DFT results

gaseous Cu(nacnac)(SMe2), name: (dimethyl sulfide)(N,N'-dimethyl-2,4-pentanediiminato)copper
functional: ωB97X-D3(BJ)
distance from the copper centre to a ligand nitrogen atom: 1.952 Å
Cu–S distance: 2.195 Å
nitrogen–copper–nitrogen angle: 102 deg
min ∠N-Cu-S: 126 deg
largest angle subtended at Cu by N and S: 131 deg